Computed values

Rb₂WO(O₂)F₄ (Cmc2₁) by r2SCAN+rVV10 -> net moment 0.00 μB per atom
Hf₂N₂Te (P4₂/nmc), carriers: holes by HSE06 hybrid DFT -> hole mass in HSE06, in the lightest direction 0.35 mₑ, hole mass in HSE06, in the heaviest direction 5.78 mₑ, assured density-of-states mass of the holes in HSE06 0.52 mₑ, complexity factor of the holes in HSE06 7.5, assured complexity factor of the holes in HSE06 1.3, least vertical distance from the holes' band to the next, near its edge, in HSE06 0.00 eV
PbF₂ (P4₂/mnm) by derived from HSE06, and from the study of self-trapping (r2SCAN, with the carrier's self-interaction removed), with any spin-orbit correction -> calculated band gap, with any spin-orbit shift, less the depth of the self-trapped hole's level 1.64 eV
Mn₂GaCrS₄ (P-3m1) by r2SCAN meta-GGA -> density 3.74 g/cm³, energy above competing phases 149 meV/atom, cohesive energy 3.93 eV/atom
Pt₃Sn(20-21) slab (P6₃/mmc) by r2SCAN meta-GGA -> surface energy 1.45 J/m²
Sm₂ZnNiO₆ (P2₁/c) by r2SCAN meta-GGA (remark: 4f moments left out) -> net moment 0.00 μB per atom
CsAlO₂ (C2/c) by HSE06 hybrid DFT -> calculated band gap 5.41 eV
NbMo₂Te₅I(010) slab (Pmmn) by r2SCAN meta-GGA -> surface energy 0.05 J/m²
Ca3C18F2 (P3m1) by r2SCAN+rVV10 -> net moment 0.00 μB per atom
Pd5Tl3 (Pmma), (031) surface by r2SCAN meta-GGA -> work function 4.17 eV
La₂Y₂O₄TeF₂ (I4/mmm) by r2SCAN meta-GGA -> energy of formation -3.75 eV per atom
TaPd12Tl3 (P4/mmm) by r2SCAN meta-GGA -> volume 16.2 Å³ per atom
Ba₃Ti₂O₇ (I4/mmm) by r2SCAN+U -> volume 14.3 Å³ per atom
CeZr₆Sn₁₆TcO₄₈ (C2/m) by r2SCAN meta-GGA -> bulk modulus 197 GPa
BAsO₃ (R3) by r2SCAN+rVV10 -> shear modulus 20 GPa, Young's modulus 51 GPa
Lu₈Hf₃Se₁₈ (Cm) by r2SCAN+D4 -> volume 26.4 Å³ per atom
Ti5AlGeSi8 (P-1), (001) surface by RPBE -> adsorption energy of N by RPBE -0.61 eV
V₂TcFe (Fm-3m) by r2SCAN meta-GGA -> largest atomic moment 2.43 μB, magnetisation 0.21 T, size of the spin polarisation at Fermi level 39 %, lead of parallel spins over the best other order 22 meV per magnetic atom
ScTaC₂(100) slab (I4₁/amd), slab: large by r2SCAN meta-GGA -> adsorption energy of H by r2SCAN -0.53 eV, adsorption energy of Cl by r2SCAN -1.13 eV, adsorption energy of H less that of Cl by r2SCAN 0.60 eV
BaCu₂TiS₄ (P3₁21) by r2SCAN+rVV10 -> energy of formation -1.32 eV per atom
ordered CuIn₀.₅Al₀.₅Se₁.₅S₀.₅ (P1) by DD-RSH-CAM with spin-orbit coupling -> calculated excess of the least direct gap over the band gap by DD-RSH-CAM 0.00 eV
KTaO₃ (Pm-3m), ion: O, by: vacancy, directions: 3 by a learned potential (on structures that it relaxed and DFT didn't) -> migration barrier for O by vacancies in all three directions, by a learned potential 0.98 eV
Sc2ZrGa (P-3m1) by r2SCAN meta-GGA -> energy of formation -0.38 eV per atom
YTiSbO₆ (P312) by r2SCAN+rVV10 -> density 5.27 g/cm³, energy above competing phases 26 meV/atom, cohesive energy 6.11 eV/atom